Q: What does PBE0-D3(BJ)//ωB97X-D3(BJ) give for the electron-induced heterolytic dissociation Ni(CO)$_2$(PF$_3$) → Ni(CO)(PF$_3$)⁻ + CO⁺ in the gas phase (remark: not checked against measurements; the double hybrid and the other functionals disagree)?
A: The thermochemical threshold E$_{th}$(0 K) is 14.78 eV.

Task: estimate the rev-vdW-DF2 result for atomic phosphorus occupying a subsurface interstice of nickel/silicon-terminated NiSi(111) (axes b < a < c, 1.3 P atoms/nm², most stable site 2.15 to 4.3 Å deep) (remark: this method missed its lab check on pure metals; metastable, as a structure with a displaced host atom lies over 1 eV lower).
Answer: phosphorus absorption energy (gas reference: PH$_3$ minus 3/2 H$_2$, negative for exothermic uptake) 3.19 eV and energy with respect to surface-adsorbed P 4.49 eV

Q: What does PBEsol ΔSCF on HSE06 geometries give for the mean line of the regular Si atoms inside the amorphous SiO2 on the channel's lower face in a stack of HfO$_2$/SiO$_2$ bilayer on (110) silicon (remark: one small model of the interface; includes this model's interface dipole)?
A: The Si 2p core-electron binding energy (CEBE) from the Si VBM, with one-line calibration to experiment is 102.62 eV.

Task: estimate the rev-vdW-DF2 result for V replacing S in isolated single-layer 2H-WS$_2$.
Answer: stable defect charge q (E$_F$ = midgap) 0.00 e